At the HSE06 level, the N$_\text{i}$ defect in rutile TiO$_{2}$ (remark: a lower state may be missing; the host's gap is unsure; this method missed its lab check) shows a (3+/1-) defect level above the top of the valence band of 2.17 eV, a (3+/1-) defect level below the bottom of the conduction band of 1.24 eV, a (1-/3-) defect level above the top of the valence band of 2.82 eV and a (1-/3-) defect level below the bottom of the conduction band of 0.59 eV.
At the HSE06 level, N occupying the oxygen site in a-In$_{2}$O$_{3}$ (at an O site originally bonded to In at 2.09 Å, In at 2.10 Å, In at 2.17 Å) (remark: a learned potential made the glass; not checked against measurements, and a related check on crystals missed; one site in one model) shows a (1+/1-) defect level above the top of the valence band of 1.57 eV.